Simulation summary

A neutral Mg vacancy (site 3 of 3) in Mg5Pt6Ni in Immm (36-atom cell) was studied in r2SCAN, where its average outward displacement of the defect's nearest neighbors equals -0.039 angstrom and its largest displacement magnitude among host-lattice atoms equals 0.174 angstrom.
A neutral Si vacancy (site 1 of 2) in orthorhombic TaSi3C4 in Amm2, no. 38 (32-atom supercell) was studied in r2SCAN, where its average outward displacement of the defect's nearest neighbors equals 0.226 angstrom and its largest displacement magnitude among host-lattice atoms equals 0.304 angstrom.
A neutral Sb vacancy (site 2 of 4) in monoclinic Ge2Sb4STe7 in Cm, no. 8 (42-atom supercell, elemental reference states) was studied in r²SCAN+rVV10 (remark: doubtful: it includes the strain energy of another functional's geometry), where its formation energy equals 1.2 eV.
Within HSE06, rhombohedral In2TlScCl6 in R3, no. 146 is found to have a calculated widest gap in the density of states around EF of 4.117 eV and a calculated E_LUMO − E_HOMO of 4.117 eV.
Cl substituting for Se (site 2 of 4) in trigonal Pt3TaSe8 in P-3m1, no. 164 (on 1 of 24 sublattice sites) was studied in optB88-vdW (remark: doubtful: it includes the strain energy of another functional's geometry), where its substitution energy E_sub equals 0.1 eV.
Within PBEsol, hexagonal Al9Mn2Ba in P6/mmm, no. 191 is found to have a single-crystal elastic constant C13 of 42.65 GPa, a single-crystal elastic constant C33 of 113.4 GPa, a single-crystal elastic constant C44 of 67.01 GPa, a largest on-site spin moment of 1.356 Bohr magnetons and a Voigt-Reuss-Hill Poisson ratio ν_VRH of 0.227.
Cu substituting for Mg in hexagonal Zn3LaMg2 in P6/mmm, no. 191 (on 1 of 12 sublattice sites) was studied in r²SCAN+SOC (remark: doubtful: it includes the strain energy of another functional's geometry), where its substitution energy E_sub equals -0.1 eV.
Within PBEsol, a neutral O vacancy in calcite-type FeBO3 (40-atom supercell) is found to have a calculated widest gap in the density of states around EF of 0.625 eV and a calculated E_LUMO − E_HOMO of 0.000 eV.
A neutral Sb vacancy (11-fold site) in Cs2Sb in Pnma (48-atom cell) was studied in r²SCAN+rVV10, where its net spin magnetization integrated over the cell equals 0.996 Bohr magnetons.
Ba2BiAs5 in Cm was studied in GAM, where its calculated bandgap energy equals 0.0 eV.
Within r²SCAN+D3(BJ)-ATM, a neutral Ge vacancy (site 1 of 2) in orthorhombic TiHfGe2O8 in Imm2, no. 44 (24-atom supercell, elemental reference states) (remark: doubtful: it includes the strain energy of another functional's geometry) is found to have a formation energy of 11.4 eV.
A 2D slab of rhombohedral InSb2Se in R3m, no. 160 (3-layer-thick film) was studied in LDA (remark: doubtful), where its work function equals 5.5 eV.